Simulation summary

Q: What does HSE06 on r2SCAN geometries give for an O atom (bonded to 1 In and 2 Ga; 2.79 Å from the defect) at an O vacancy (charge +2; the missing O was bonded to 2 Ga and 1 Zn; nearest metals Zn at 2.8 Å, Ga at 3.0 Å, Ga at 3.1 Å, Ga at 3.1 Å and Zn at 3.1 Å) in amorphous InGaZnO4 of low density (5.24 g/cm³) (remark: such values missed their lab check; a learned potential made the glass; includes a lasting rearrangement of the glass)?
A: The electric quadrupole coupling constant C_Q of the O-17 nucleus is 6.01 MHz.